According to r2SCAN+rVV10, Sr2YbSbBr3 in P4/mmm has a per-atom electron population of the occupied Yb(5d) states of 1.2, a VBM-referenced center of mass of the occupied Yb 5d partial DOS of -4.35 eV, a per-atom electron population of the occupied Yb(4f) states of 13.9, a VBM-referenced center of mass of the occupied Yb 4f partial DOS of -0.08 eV, a per-atom electron population of the occupied Sb(5s) states of 1.6 and a VBM-referenced center of mass of the occupied Sb 5s partial DOS of -9.34 eV.